DFT results

r2SCAN run on Sn₁₂Zn₄Ba in Im3̄, cubic finished: EFG asymmetry (Sn) = 0.07
r2SCAN run on Li2La2Ti3O10 in I4/mmm finished: ab-plane hole mass = 2.0 m0, m*_h,∥c = 13 m0